First-principles data

a 3-layer stack of InSe in AbbA BccB AbbA stacking, sites lettered from the bottom, anions in capitals, doped by two symmetric gates, carriers at 300 K, atoms held fixed by r2SCAN+rVV10 (remark: not checked against measurements; rough if the carriers fill a light pocket) -> height of the Fermi level above the top of the valence band at 3×10¹³ holes per square centimeter 11 meV, height of the Fermi level above the top of the valence band at 1×10¹³ holes per square centimeter 47 meV, height of the Fermi level above the top of the valence band at 0.3×10¹³ holes per square centimeter 81 meV, Fermi-level offset EF − Ec at an n-type sheet carrier concentration of 0.3×10¹³ cm⁻² 53 meV, Fermi-level offset EF − Ec at an n-type sheet carrier concentration of 1×10¹³ cm⁻² 128 meV, Fermi-level offset EF − Ec at an n-type sheet carrier concentration of 3×10¹³ cm⁻² 368 meV
4-layer WS₂ with AbA BcB CaC AbA stacking, sites lettered from the bottom, anions in capitals, doped by two symmetric gates, carriers at 300 K, atoms held fixed by rev-vdW-DF2 with spin-orbit coupling (remark: not checked against measurements; rough if the carriers fill a light pocket) -> height of the Fermi level above the top of the valence band at 3×10¹³ holes per square centimeter -93 meV, height of the Fermi level above the top of the valence band at 1×10¹³ holes per square centimeter -23 meV, height of the Fermi level above the top of the valence band at 0.3×10¹³ holes per square centimeter 20 meV, Fermi-level offset EF − Ec at an n-type sheet carrier concentration of 0.3×10¹³ cm⁻² -50 meV, Fermi-level offset EF − Ec at an n-type sheet carrier concentration of 1×10¹³ cm⁻² -14 meV, Fermi-level offset EF − Ec at an n-type sheet carrier concentration of 3×10¹³ cm⁻² 29 meV
a 3-layer stack of MoS2 in AbA CaC AbA stacking, sites lettered from the bottom, anions in capitals, doped by two symmetric gates, carriers at 300 K, atoms held fixed by LDA (remark: not checked against measurements; rough if the carriers fill a light pocket) -> height of the Fermi level above the top of the valence band at 3×10¹³ holes per square centimeter -93 meV, height of the Fermi level above the top of the valence band at 1×10¹³ holes per square centimeter -20 meV, height of the Fermi level above the top of the valence band at 0.3×10¹³ holes per square centimeter 22 meV, Fermi-level offset EF − Ec at an n-type sheet carrier concentration of 0.3×10¹³ cm⁻² -71 meV, Fermi-level offset EF − Ec at an n-type sheet carrier concentration of 1×10¹³ cm⁻² -37 meV, Fermi-level offset EF − Ec at an n-type sheet carrier concentration of 3×10¹³ cm⁻² -3 meV
3R-like WSi₂N₄ homobilayer with the stacking sequence AbBcBbA BcCaCcB, sites lettered from the bottom, anions in capitals, doped by two symmetric gates, carriers at 300 K, atoms held fixed by rev-vdW-DF2 with spin-orbit coupling (remark: not checked against measurements; rough if the carriers fill a light pocket) -> height of the Fermi level above the top of the valence band at 3×10¹³ holes per square centimeter -55 meV, height of the Fermi level above the top of the valence band at 1×10¹³ holes per square centimeter -5 meV, height of the Fermi level above the top of the valence band at 0.3×10¹³ holes per square centimeter 34 meV, Fermi-level offset EF − Ec at an n-type sheet carrier concentration of 0.3×10¹³ cm⁻² -14 meV, Fermi-level offset EF − Ec at an n-type sheet carrier concentration of 1×10¹³ cm⁻² 22 meV, Fermi-level offset EF − Ec at an n-type sheet carrier concentration of 3×10¹³ cm⁻² 63 meV